Calculated properties

triclinic Ga2Zn3CdAg2S8 (space group P1)
functional: r²SCAN+rVV10
B0: 74 GPa

cubic HfCu3Te4 (space group P-43m)
functional: r²SCAN+rVV10
B0: 37 GPa

rhombohedral Bi2Sb2Te3Se3 (space group R3m)
functional: HSE06
theoretical smallest direct gap: 0.56 eV

monoclinic CoAgF5 (space group C2/c)
functional: Boltzmann equation in r²SCAN+U
remark: without scattering by spins
maximum-to-minimum directional phonon thermal conductivity ratio at 300 K from r²SCAN+U: 1.97
smallest eigenvalue of the κ_lat tensor (r2SCAN+U, T = 300 K): 1.32 W/(m K)
average lattice thermal conductivity at 300 K from the Boltzmann transport equation with r2SCAN+U: 2.04 W/(m K)

InGa2Te3 (space group C2/m)
functional: DD-r²SCANH with spin-orbit coupling
DD-r²SCANH Eg(min. direct) − Eg(fundamental): 0.02 eV

orthorhombic NbSi (space group Cmcm), (010) surface plane
functional: r²SCAN
work function Φ: 4.56 eV

ZrSi2 (space group Cmcm)
functional: isotropic Eliashberg theory in r²SCAN
r2SCAN superconducting transition temperature from isotropic Eliashberg theory including any spin-orbit correction: 0.0 K

cubic zinc sulfide (ZnS) (space group F-43m), temperature: 300, grain: 20, mass of: S, mass: 65.4
functional: Boltzmann equation in PET-MAD, on a structure that the potential relaxed and DFT didn't, with S's mass set to 65.4
orientationally averaged lattice thermal conductivity κ_lat with boundary scattering in 20 nm grains and one element's mass modified (ML potential, BTE, T = 300 K): 5.43 W/(m K)